Ba2ZnGa (P4/mmm)
functional: r²SCAN
calculated bandgap: 0.0 eV